{"compound": "Al4Ga3MgBa2", "space_group": "P-4m2, No. 115", "system": "neutral missing gallium atom (v_Ga) (5-fold site), 30 atoms per supercell", "method": "r2SCAN", "electronic density of states near the Fermi level (within about 0.4 eV) [states/eV per atom]": 0.333}
{"compound": "InGeI3", "space_group": "Cmcm", "system": "Mn substituting for In, 1 in 6", "method": "r2SCAN", "length of lattice vector a [angstrom]": 4.343, "unit-cell parameter b [angstrom]": 14.89, "lattice parameter c [angstrom]": 11.58, "relative change in volume per atom [%]": 1.062}
{"compound": "Pb6S5Te", "space_group": "C2/m, No. 12", "method": "PBEsol", "remark": "doubtful: the gap is so narrow that the bands may be inverted", "average electron effective mass [m0]": 0.12}
{"compound": "famatinite-type Cu3AsSe4", "system": "bismuth-on-selenium substitution (Bi_Se), substitution level 1/16", "method": "HSE12s", "electronic density of states near the Fermi level (within about 0.4 eV) [states/eV per atom]": 0.190}